Ti4MoC4 (I4/m), (100) slab, slab thickness = 13.5 Å
functional: HSE06
DOS near E_F (about ±0.2 eV): 0.332 states/eV per atom

Ta4In (I4/m)
functional: r2SCAN+SOC
DOS near E_F (about ±0.2 eV): 0.589 states/eV per atom

Ni3Sb2As2 (P21/c), (010) surface, 12.7 Å film
functional: r2SCAN+rVV10
DOS near E_F (about ±0.2 eV): 0.569 states/eV per atom

NbMo2SSe5 (Cm), nanosheet, 1 layer thick
functional: BEEF-vdW
DOS near E_F (about ±0.2 eV): 0.431 states/eV per atom